Compound, Case, Theory, Remark, "Reaction energy for chemisorption from the gas, with reaction at the surface (negative = exothermic) [eV]"
In(CH3)3/Ir(111) (clean surface), "coverage 0.98 per nm², reacted: split into InCH3 (on Ir) and 2 × CH3 (on Ir), 2 In-C bonds opened", rev-vdW-DF2, the same calculation in r2SCAN+rVV10 missed its lab check, -3.37
"SiH3(NEt2) adsorbed on Ru(0001), with a quarter layer of O in hcp hollows (2×2)", "coverage 0.99 per nm², reacted: split into SiC4H11N (on O and Ru) and 2 × H (on Ru), 2 Si-H bonds opened", rev-vdW-DF2, not checked against measurements; other products may be lower, -3.07
"BCl3/GaN(10-10), clean surface", "coverage 1.01 per nm², reacted: split into BCl2 (on N) and Cl (on Ga), 1 B-Cl bond opened", rev-vdW-DF2//r2SCAN+rVV10, not checked against measurements; other products may be lower, -2.94
"AlMe2(OiPr) adsorbed on dried amorphous SiO2, with strained, exposed Si and 1.4 free OH per nm²", "coverage 0.69 per nm², reacted: its Al on 1 O, its O on 1 Si, inserted into a surface bond, and in the surface 1 Si-O bond opened", ωB97M-V//r2SCAN+rVV10, "the same calculation in r2SCAN+rVV10 missed its lab check; one small patch, and a learned potential made the glass; counts from the monomer, though the vapour can be largely dimers; the surface is metastable, as it has a lower form; other products may be lower", -3.65
HCOOH adsorbed on bare α-Al2O3(0001), "coverage 0.73 per nm², reacted: split into CHO2 (on Al) and H (on O), 1 O-H bond opened", ωB97M-V//r2SCAN+rVV10, other products may be lower, -2.30
"SiH2(NHtBu)2 adsorbed on bare Si(100), with buckled dimers (p(2×2))", "coverage 0.42 per nm², reacted: split into SiC8H21N2 (on Si) and H (on Si), 1 Si-H bond opened", RPBE-D3//r2SCAN+rVV10, the same calculation in r2SCAN+rVV10 missed its lab check; other products may be lower, -2.83
AlEt3 adsorbed on β-Si3N4(0001) with 6.0 F and 6.0 NH per nm², "coverage 0.67 per nm², reacted: split into AlC4H10F (with F from the surface, on F) and C2H5 (on Si), 1 Al-C bond opened", r2SCAN+rVV10, "not checked against measurements; counts from the monomer, though the vapour can be largely dimers; other products may be lower", -1.29
"1,3-dimethylimidazol-2-ylidene adsorbed on Co(0001), with a full layer of H in fcc hollows", "coverage 1.19 per nm², reacted: C5H9N2 (with H from the surface, unbound)", rev-vdW-DF2, not checked against measurements; other products may be lower, -1.50